{"formula": "IrNiSi", "sg": "#131", "xc": "DFT-PBEsol", "remark": "without LO-TO splitting", "highest zone-center phonon [cm-1]": 451}